DFT results

Formula & Symmetry & System & Theory & Remark & Result \\
\hline
Ba2CaSnS4 & P2/m & electrons & HSE06 + spin-orbit coupling & - & Seebeck coefficient (1e+18 cm⁻³ doping, 600 K) -597 μV/K; Seebeck coefficient (1e+19 cm⁻³ doping, 600 K) -400 μV/K; Seebeck coefficient (1e+20 cm⁻³ doping, 600 K) -212 μV/K; Seebeck coefficient (1e+21 cm⁻³ doping, 600 K) -75 μV/K \\
CsTh$_2$(PO$_4$)$_3$ & No. 15 & electrons & HSE06 + spin-orbit coupling & The electrons are so heavy that they may hop rather than move in bands, which the calculation assumes & Seebeck coefficient (1e+18 cm⁻³ doping, 900 K) -848 μV/K; Seebeck coefficient (1e+19 cm⁻³ doping, 900 K) -650 μV/K; Seebeck coefficient (1e+20 cm⁻³ doping, 900 K) -451 μV/K; Seebeck coefficient (1e+21 cm⁻³ doping, 900 K) -250 μV/K \\
Ca2MnVO7 & Cm & - & r²SCAN+U and HSE06 & - & wavenumber of the highest-lying longitudinal polar phonon 994 cm^-1 \\
BaSiN2 & Cmce & at 300 K & r2SCAN meta-GGA & - & phonon frequency below which 50% of the heat is carried 63 cm^-1; phonon frequency below which 90% of the heat is carried 403 cm^-1 \\
Sc$_3$CoC$_4$ & No. 71 & - & r2SCAN meta-GGA & - & root mean square displacement (RMSD) of C along the crystallographic a axis at 298 K 0.069 Å; u$_{rms}$(C) along b at 298 K 0.060 Å; 298 K rms displacement ⟨u_c²⟩^(1/2) of carbon atoms 0.063 Å \\
AgTaP$_2$O$_6$(P$_2$O$_7$) & No. 19 & - & r2SCAN meta-GGA & signs depend on the cell's orientation & e$_{14}$ -0.10 C/m²; e$_{25}$ -0.04 C/m²; e$_{36}$ -0.13 C/m² \\
SrAg$_2$SnSe$_4$ & No. 23 & - & r²SCAN+rVV10 & - & computed bandgap energy 0.16 eV \\
Sc$_6$Rh$_7$Al$_{16}$ & No. 225 & - & r2SCAN meta-GGA & - & ħω_ph at 50% of cumulative ρ(77 K) 12 meV \\
K$_2$Mg(NH$_2$)$_4$ & No. 14 & electrons & r²SCAN + spin-orbit coupling & - & Seebeck coefficient (1e+18 cm⁻³ doping, 300 K) -395 μV/K; Seebeck coefficient (1e+19 cm⁻³ doping, 300 K) -205 μV/K; Seebeck coefficient (1e+20 cm⁻³ doping, 300 K) -66 μV/K \\
chalcopyrite BeGeAs$_2$ & - & holes & r²SCAN + spin-orbit coupling & The undoped crystal's own electrons and holes change the coefficient by 10 μV/K or more up to 10¹⁸ per cm³ at 900 K, and the second set's often at heavier doping and lower temperature too. Those values hang on the gap, and on giving electrons and holes the same relaxation time. r2SCAN usually makes a gap too narrow. HSE06 gives these bands a gap of 1.19 eV & Seebeck coefficient (1e+18 cm⁻³ doping, 300 K) 426 μV/K; Seebeck coefficient (1e+19 cm⁻³ doping, 300 K) 238 μV/K; Seebeck coefficient (1e+20 cm⁻³ doping, 300 K) 96 μV/K; Seebeck coefficient (1e+21 cm⁻³ doping, 300 K) 34 μV/K \\
Ca$_2$ZnMoO$_6$ & No. 14 & - & r2SCAN meta-GGA & - & band center of the strongest IR absorption 359 cm^-1; intensity of the strongest IR band 1324 km/mol; total IR intensity 12196 km/mol; wavenumber of the highest-lying longitudinal polar phonon 753 cm^-1 \\
Mn$_2$Ga$_2$S$_5$ & No. 164 & at 300 K & r²SCAN+rVV10 & - & cubic-to-harmonic force ratio in percent at classical thermal displacements 20; 4ph percentage of the scattering rate of heat-carrying modes 13; coherences' conductivity κ$_C$ as a percentage of total lattice thermal conductivity 3 \\